DFT results

Within r2SCAN, a dilute Ge solute in HfMn6Sn6 in P6/mmm (remark: it replaces Sn) is found to have a dissolution enthalpy under solute-saturated conditions of 1.00 eV and a solute-induced volume change of -9.7 Å³ per solute atom.
Sn as a dilute alloying solute in χ-WCo3 was studied in r2SCAN (remark: it replaces W), where its dissolution enthalpy under solute-saturated conditions equals 1.05 eV and its solute-induced volume change equals 4.6 Å³ per solute atom.
Within r2SCAN+rVV10, Al as a dilute alloying solute in SrMnBi2 in I4/mmm (remark: it replaces Mn) is found to have a dissolution enthalpy under solute-saturated conditions of 0.95 eV and a solute-induced volume change of 2.6 Å³ per solute atom.
Mn as a dilute alloying solute in fluorite-type PtSn2 in Fm-3m was studied in r2SCAN (remark: it replaces Sn), where its dissolution enthalpy under solute-saturated conditions equals -0.31 eV, its solute-induced volume change equals -11.8 Å³ per solute atom and its solute magnetic moment equals 4.4 μB.
Within r2SCAN, Ga as a dilute alloying solute in Ti2Ge3Si in C222_1 (remark: it replaces Si) is found to have a dissolution enthalpy under solute-saturated conditions of -0.06 eV and a solute-induced volume change of 3.4 Å³ per solute atom.
Dilute boron replacing carbon in Y4C5 in Pbam was studied in r2SCAN, where its dissolution enthalpy under solute-saturated conditions equals 0.80 eV and its solute-induced volume change equals 3.7 Å³ per solute atom.
Within r2SCAN, Ti as a dilute alloying solute in L12 FeNi3 in Pm-3m (remark: it replaces Fe) is found to have a dissolution enthalpy under solute-saturated conditions of 0.49 eV, a solute-induced volume change of 2.9 Å³ per solute atom and a solute magnetic moment of -0.2 μB.
S as a dilute alloying solute in niobium monophosphide in I4_1md was studied in r2SCAN (remark: it replaces P), where its dissolution enthalpy under solute-saturated conditions equals -0.04 eV and its solute-induced volume change equals -0.8 Å³ per solute atom.
Within r2SCAN, Al as a dilute alloying solute in FeIr3 in Pm-3m (remark: it replaces Fe) is found to have a dissolution enthalpy under solute-saturated conditions of 0.54 eV and a solute-induced volume change of 1.1 Å³ per solute atom.
Within r2SCAN, a dilute Si solute in L10 MnGa in P4/mmm (remark: it replaces Ga) is found to have a dissolution enthalpy under solute-saturated conditions of 0.34 eV and a solute-induced volume change of -4.1 Å³ per solute atom.
A dilute B solute on Si's site in Sc3Fe2Si3 in Cmcm was studied in r2SCAN, where its dissolution enthalpy under solute-saturated conditions equals 0.89 eV and its solute-induced volume change equals -9.1 Å³ per solute atom.
Within r2SCAN, a dilute Co solute in Hf3Al3C5 in P63/mmc (remark: it replaces Al) is found to have a dissolution enthalpy under solute-saturated conditions of 1.88 eV, a solute-induced volume change of -1.3 Å³ per solute atom and a solute magnetic moment of 1.8 μB.
W as a dilute alloying solute in Ca2Pd5Cu2In in P4/mbm was studied in r2SCAN (remark: it replaces In), where its dissolution enthalpy under solute-saturated conditions equals 2.80 eV and its solute-induced volume change equals -4.2 Å³ per solute atom.
Within r2SCAN, La as a dilute alloying solute in CaPdIn in Pnma (remark: it replaces Ca) is found to have a dissolution enthalpy under solute-saturated conditions of 0.00 eV and a solute-induced volume change of 4.7 Å³ per solute atom.
Within r2SCAN, a dilute In solute in MnCu3 in Pm-3m (remark: it replaces Mn) is found to have a dissolution enthalpy under solute-saturated conditions of 0.04 eV and a solute-induced volume change of 5.7 Å³ per solute atom.
Within r2SCAN, dilute boron replacing silicon in FeAl3Si2 in Pbcn is found to have a dissolution enthalpy under solute-saturated conditions of 1.54 eV and a solute-induced volume change of -5.8 Å³ per solute atom.